Q: What does r2SCAN meta-GGA give for Dy2HfO5 [Cmcm] (remark: 4f moments left out)?
A: The net moment is 0.00 μB/atom.

Task: estimate the r2SCAN meta-GGA result for ScMg$_{2}$SbO$_{6}$ [#146].
Answer: energy of formation -2.76 eV/atom

Task: estimate the r2SCAN meta-GGA result for BaLaIr4Ge4 [P4/mmm].
Answer: surface energy of the lowest termination of the easiest face 0.48 J/m² and work function of the lowest termination of the easiest face 2.24 eV

Task: estimate the QSGW result for AlMgBO$_{4}$ [#62].
Answer: least direct gap by QSGW 11.58 eV

Q: What does r2SCAN meta-GGA give for the (110) surface of Sc3Ag4Al4 [Immm]?
A: The work function is 3.57 eV.

Task: estimate the r²SCAN+D4 result for kermesite (Sb$_{2}$OS$_{2}$).
Answer: density 4.78 g/cm³ and energy above competing phases -6 meV/atom
As measured, Sb2OS2 (P-1) has a density of 4.68 g/cm³ (kermesite).

Task: estimate the r2SCAN meta-GGA result for a P interstitial in ordered Hf$_{0.5}$Zr$_{0.5}$N [#166].
Answer: change of the cell's net moment with one P atom added 0.00 μB

Task: estimate the r²SCAN+rVV10 result for the ordered Mg$_{0.5}$Hg$_{0.5}$Te (110) surface [#122].
Answer: ionization energy 5.61 eV